Simulation summary

Compound; Space group; System; Functional; Remark; Result; lab value
VCo4Si5; P3m1; -; MACE-MPA-0 (machine-learned potential); without LO-TO splitting; highest-frequency Γ mode without LO–TO splitting 348 cm^-1; -
triclinic GaVO4 (gallium orthovanadate); P1; -; PET-MAD-S 1.6+D3(BJ) (machine-learned potential); -; atomic volume 11.6 Å³/atom; -
monoclinic CdAg2GeTe3Se; Cm; -; r2SCAN; -; K0 44 GPa; -
tetragonal In2Ca3O6; I4/mmm; -; PBEsol; -; "wavenumber of the lowest-lying optical phonon at the Brillouin zone centre (negative if imaginary) -158.5 cm^-1; orientationally averaged electronic relative permittivity εr,∞ 4.344; directionally averaged long-wavelength refractive index 2.084"; -
rhombohedral Ni4Fe3; R3; -; HSE06; -; net spin moment 1.78 μ_B/atom; -
triclinic InHgBr4; P-1; on the lattice of HgGaBr4; LDA; -; calculated band gap 2.06 eV; -
rhombohedral Cr2VHf2N5; R3m; -; PBEsol+DMFT; -; "maximum dynamically screened moment of a d shell in the paramagnetic state 1.816 Bohr magnetons; largest instantaneous d-shell moment m_inst 2.377 Bohr magnetons"; -
triclinic CuPd2CaSrGe3; P1; +1% uniaxial strain along [001]; MACE-MPA-0 (machine-learned potential); -; "strain energy 0.476 meV/atom; longitudinal stress in uniaxial tension (+) or compression (−) 0.733 GPa"; -
rhombohedral LaAgO2; R-3m; -; SevenNet-0 (machine-learned potential); -; ΔEf -2.24 eV atom⁻¹; -
cubic Sn2Ir; Fm-3m; +0.75% biaxial strain in the (110) plane; HSE06; -; calculated band gap 0.00 eV; unstrained Sn2Ir (Fm-3m): band gap = 0 eV (a metal, no gap)
monoclinic NbZnAgO4; C2; I-4 order; PBEsol; -; atomic volume 16.1 Å³/atom; -
CdSnO3; R-3c; -2% biaxial strain in the (0001) plane; DD-r²SCANH; -; "strong optical absorption onset E_onset at 10 μm⁻¹ 4.662 eV; reflectance R at λ = 589 nm 10.19 %; refractive index at 589 nm 1.938; optical extinction coefficient at a wavelength of 589 nm 0.000; refractive index at 193 nm 2.122; optical extinction coefficient at a wavelength of 193 nm 0.356"; -
tetragonal Bi2UY; P4/mmm; -; LDA (VWN); -; net spin moment 0.67 μ_B/atom; -
tetragonal PtPdLa2Ge2N2; P-4m2; +1.6% uniaxial strain along [110]; PBEsol; -; atomic volume 17.3 Å³/atom; -
orthorhombic Co2FeZr2; Immm; -; r2SCAN; doubtful: it includes the strain energy of another functional's geometry; ΔEf -0.18 eV atom⁻¹; -
CuAu-ordered In0.5Ga0.5P; P-4m2; -; PBEsol; -; ΔEf -0.28 eV atom⁻¹; -
monoclinic MoNb3As6; Cm; -; r2SCAN; -; calculated band gap 0.00 eV; -
orthorhombic Pd2Ir5W; Fmmm; on the lattice of WPt5Pd2; PBEsol; -; "mean nearest-neighbour (NN) spacing 2.710 Å; mean Ir-site bond distance (CN = 12) 2.755 Å"; -
tetragonal AgBiS2 (silver bismuth sulphide); P4mm; -; PBEsol; -; ΔEf -0.18 eV atom⁻¹; AgBiS2 (phase not stated): formation enthalpy = -118.6 kJ/mol (298 K, EMF)
CdI2-type hafnium(IV) selenide; -; +4.5% uniaxial strain along [1-100], other dimensions held; r²SCAN+rVV10; -; average electron effective mass 0.51 m_0; -
orthorhombic Pt7Mn; Cmmm; -1.5% biaxial strain in the (001) plane; PBEsol; -; atomic volume 14.6 Å³/atom; -
orthorhombic Bi2HfSb; Cmc21; -; r2SCAN; -; ΔEf -0.14 eV atom⁻¹; -
monoclinic ordered Cd0.4Hg0.2Mg0.4S0.8Se0.2; C2; C2 order with 61% unlike pairs; PET-OMAD-S (machine-learned potential); -; "highest zone-center phonon frequency of the computed cell 290.4 cm^-1; E − E(Imm2 ordering) 4.047 meV/atom"; -
tetragonal MnZn4Se4Te; I-4; -; r²SCAN+rVV10; -; "hole effective mass (harmonic mean over directions) 0.273 m_0; largest atomic spin magnetic moment 4.425 Bohr magnetons"; -
orthorhombic GaAu3; Immm; -; MACE-MPA-0 (machine-learned potential); doubtful: it relaxed to a cell whose proportions differ from the given one's by over 8%; wavenumber of the lowest-lying optical phonon at the Brillouin zone centre (negative if imaginary) 40.35 cm^-1; -
tetragonal IrBa2O4; I4/mmm; -2% biaxial strain in the (001) plane; rev-vdW-DF2; -; "density of states within about 0.2 eV of the Fermi energy 0.509 states/eV per atom; strain energy 12.33 meV/atom; mean in-plane stress (negative in compression) -6.878 GPa"; -
orthorhombic CdGeMg2O4; Pmm2; -; HSE06; -; calculated band gap 0.70 eV; -
cubic NbCu; Pm-3m; on the lattice of CuZr; PBEsol; -; "mean nearest-neighbour (NN) spacing 2.794 Å; mean Nb-site bond distance (CN = 8) 2.794 Å"; -
tetragonal CuKCs4O2S; P4/mmm; -; r2SCAN; -; K0 23 GPa; -
trigonal CuRu2Ti3; P-3m1; -; WC; doubtful: it includes the strain energy of another functional's geometry; ΔEf -0.50 eV atom⁻¹; -
rhombohedral PbSnSi4CGe5; R3; -; PBEsol; -; ΔEf 0.29 eV atom⁻¹; -
tetragonal ordered SrZr0.5Ti0.5O3; P4/mmm; -; evGW0@PBEsol; -; "strong optical absorption onset E_onset at 10 μm⁻¹ 5.328 eV; reflectance R at λ = 589 nm 11.81 %; refractive index at 589 nm 2.047; optical extinction coefficient at a wavelength of 589 nm 0.000; refractive index at 193 nm 2.483; optical extinction coefficient at a wavelength of 193 nm 1.194"; -